{"compound": "Zr2V2B3", "space_group": "C2/m", "method": "r²SCAN", "unit-cell parameter a [Å]": 10.87, "unit-cell parameter b [Å]": 3.369, "c lattice constant [Å]": 5.441, "density [g cm⁻³]": 5.483, "mean distance to the closest neighbouring atom [Å]": 2.183, "lattice angle β of the conventional cell [deg]": 105.7}